{"formula": "Sc5Mn", "sg": "C2/m, monoclinic", "xc": "r²SCAN", "magnetic moment [μB per atom]": 0.00}
{"formula": "MnH2Se2O8", "sg": "P2_1/c, monoclinic", "xc": "r²SCAN+U", "magnetic moment [μB per atom]": 0.00}
{"formula": "LaNi3Pt2", "sg": "Cmmm, orthorhombic", "xc": "r²SCAN", "magnetic moment [μB per atom]": 0.27}
{"formula": "KMn(CO3)F", "sg": "P-6c2, hexagonal", "xc": "r²SCAN+U", "magnetic moment [μB per atom]": 0.00}